Simulation summary

| Crystal | Space group | Case | Functional | Remark | Binding energy to the dislocation in charge state 0 (positive = attractive) [eV] | Binding energy to the dislocation in charge state +1 (positive = attractive) [eV] | Binding energy to the dislocation in charge state -1 (positive = attractive) [eV] |
|---|---|---|---|---|---|---|---|
| elemental silicon | Fd-3m | Ta replacing Si at a full screw dislocation, Burgers vector 1/2⟨110⟩, line along ⟨110⟩, core structure: glide set, reconstructed with a double period, one defect per 15.4 Å of line | DFT-r2SCAN | this method missed its lab check | 1.58 | 1.53 | 1.57 |